Computed values

With DFT-r2SCAN, we obtain for Ge$_7$Si$_6$C (R3m) (under 8 GPa) a lattice parameter a of 3.732 angstrom, a lattice parameter c of 64.35 angstrom, a crystal density of 4.422 g/cc, an avg. NN distance r$_{NN}$ of 2.243 angstrom, a shortest C nearest-neighbour distance of 1.878 angstrom and a longest C–neighbour distance in the first coordination sphere of 1.878 angstrom.

With DFT-r2SCAN, we obtain for Nb$_4$W$_2$RuCu (R$\bar{3}$m) a lattice parameter a of 4.505 angstrom, a lattice parameter c of 22.13 angstrom, a crystal density of 11.58 g/cc and an avg. NN distance r$_{NN}$ of 2.751 angstrom.

As measured, PbCO3 (cerussite, Pnma) at ambient pressure has a density of 6.5 g/cm³ (approximate value). Calculations on lead carbonate (Pmmn) (under 2 GPa) with r²SCAN+rVV10 yield a lattice parameter a of 4.989 angstrom, a b-axis length of 5.213 angstrom, a lattice parameter c of 4.498 angstrom, a crystal density of 7.585 g/cc, an avg. NN distance r$_{NN}$ of 1.557 angstrom and a shortest C nearest-neighbour distance of 1.287 angstrom.

With DFT-r2SCAN, we obtain for In4AlAs2Sb3 (Imm2) a lattice parameter a of 4.452 angstrom, a b-axis length of 4.471 angstrom, a lattice parameter c of 31.31 angstrom, a crystal density of 5.335 g/cc and an avg. NN distance r$_{NN}$ of 2.702 angstrom.